Within r²SCAN, platinum tin antimonide (Pt3Sn2Sb4) in Pm, #6 is found to have a K0 of 108 GPa. Within r²SCAN, GdYPt in Pnma is found to have a ρ_calc of 9.61 g cm⁻³, a ΔE vs. competing phases of 5 meV atom⁻¹, a crystal binding energy relative to isolated atoms of 5.57 eV/atom and a DOS(EF) of 0.72 per eV per atom. barium telluride (BaTe3) in P-42_1m, #113 was studied in a search for surface states (r2SCAN+rVV10), where its theoretical extent of unoccupied surface states into the band gap equals 0.00 eV, its theoretical band gap narrowing due to occupied surface states equals 0.15 eV and its theoretical energy range of the band gap covered by surface states equals 0.15 eV. Within r²SCAN, Y4Ag3In intermetallic in R-3m, #166 is found to have a r²SCAN adsorption energy of OH of -2.70 eV.